formula, space group, system, method, "relative coherence contribution to the lattice thermal conductivity at 300 K (BTE, machine-learned potential) [%]", four-phonon scattering rate normalized to the total rate for heat-carrying phonons at 300 K (BTE with MLP force constants) [%], thermal-conductivity-weighted median phonon mean free path at 300 K from the BTE with a machine-learning interatomic potential [nm], 300 K lattice thermal conductivity (LTC) along a from the Peierls–Boltzmann equation using a machine-learned potential [W/m·K], lattice thermal conductivity κ_b at 300 K from BTE calculations with an ML potential [W/m·K], lattice thermal conductivity along [001] at 300 K obtained by solving the BTE with MLIP force constants [W/m·K]
ordered MgSe₀.₅S₀.₅, "P4̄m2, No. 115", temperature: 300, "Boltzmann equation in PET-MAD, on a structure that the potential relaxed and DFT didn't", 0.40, 10.1, 108.8, 23.53, 23.53, 18.32